Within r2SCAN, TaIrCoCu in F-43m is found to have a density of states within about 0.2 eV of the Fermi level of 0.339 states/eV per atom, a mean Fermi velocity of 3.181 10⁵ m/s, a shear modulus (Hill average) of 63.20 GPa, a Young's modulus (Hill average) of 175.3 GPa, an elastic constant C11 of 283.5 GPa and an elastic constant C12 of 244.3 GPa.
Measurements on MoAl2 (phase not stated) find a band gap of 0 eV (metallic, no gap). Within HISS, MoAl2 in I4/mmm is found to have a calculated band gap of 0.00 eV.
Within PBEsol, Fe7Pd in I4/mmm (keeping the Fe7Ni lattice) is found to have a net moment of 2.10 μB per atom.
Within OFR2, V6RhPd in Pm-3 is found to have a calculated band gap of 0.00 eV.
Within GW (G0W0@HSE06), TiNBr in R-3m (-0.75% biaxial strain in the (0001) plane) is found to have a calculated band gap of 1.76 eV.
Cl in Cmce (at 1.5 GPa) was studied in r2SCAN, where its calculated smallest direct gap equals 2.976 eV.
Within r2SCAN, Sn4SO7 in R3 ([0001], [1-100] shear strain component = +1.5%) is found to have an energy relative to the unstrained cell of 0.737 meV/atom and a shear stress of 1.290 GPa.
Within PBEsol+SOC, TaVGe in P-62m is found to have a net moment of 0.33 μB per atom.
Measurements on unstrained MnAlGe (Cu2Sb type, P4/nmm) find a saturation moment per atom of 0.567 μB. Within PBEsol, Cu2Sb-type MnAlGe in P4/nmm (-0.5% [100] uniaxial strain) is found to have a net moment of 0.59 μB per atom.
Within PET-MAD-S 1.6 (machine-learned potential), Li4CuBr5 in R3m (uniaxially strained by +2% along [11-20], zero transverse strain) is found to have an energy relative to the unstrained cell of 1.185 meV/atom and a uniaxial stress, positive in tension of 0.766 GPa.
SeS in P1 was studied in PBEsol+D3(BJ), where its mean electron mass equals 0.85 electron masses.
Within WC, Zr2TiAg3 in P4/mmm is found to have a calculated band gap of 0.00 eV.
Within mBJ, CsSrBi in P4/nmm (at 1 GPa) (remark: doubtful) is found to have a hole mass (harmonic mean over directions) of 1.273 m_e.
La2Rh4GaAl3 in P-4m2 was studied in AM05, where its volume equals 18.4 Å³ per atom.
Within PBEsol+SOC, TaMnRh6 in P4/mmm is found to have a net moment of 0.35 μB per atom.
CrRhNi2 in F222 (biaxial ε_∥ = -1.2%, (001) plane) was studied in PBEsol (remark: doubtful: it relaxed to a cell whose proportions differ from the given one's by over 8%), where its density of states within about 0.4 eV of the Fermi level equals 1.208 states/eV per atom, its largest spin moment on one atom equals 1.346 μB and its mean in-plane stress, positive in tension equals -4.550 GPa.